Calculated properties

a 6-layer stack of WS2 in AbA BcB AbA BcB AbA BcB stacking, sites lettered from the bottom, anions in capitals by HSE06-D3(BJ) on r2SCAN+rVV10 geometries (remark: not checked against measurements) => electrostatic potential jump from the vacuum below to the vacuum above -47.0 mV, vertical electric polarisation P_2D (upwards taken as positive) -0.416 pC/m
CHCHCHC adsorbed on Si-terminated C54-TiSi2(111) by rev-vdW-DF2 (remark: this method missed its lab check; the surface itself rearranges) => formation energy with CH4(g) and H2(g) as reference states 4.61 eV
CH2CNHC adsorbed on the Ni (111) facet by r2SCAN+rVV10//rev-vdW-DF2 (remark: the same calculation in rev-vdW-DF2 missed its lab check) => formation energy taking CH4(g), NH3(g) and H2(g) as reference states 4.80 eV
bixbyite In2O3 (Ia-3), Mg on In's site, charge 0, spin 1/2, on the In site with 6 O at a mean 2.19 Å, about C2 symmetry by DD-PBE0 on HSE06 geometries (remark: a lower, rearranged state exists) => total indium spin population -0.02 electrons, total magnesium spin population -0.01 electrons, total oxygen spin population 1.03 electrons